Calculated properties

Compound & Symmetry & Case & Theory & Magnetic moment of the silicon atom in the minimum-energy configuration [Bohr magnetons] & Defect relaxation volume in the ground state [Å3] & Minimum Si-Zr distance in the ground state [angstrom] \\
\hline
zirconium carbide (ZrC) & Fm$\bar{3}$m & vacancy-mediated silicon diffusion, on C's site, paired with a vacancy of C & r²SCAN & 0 & 13.0 & 2.49 \\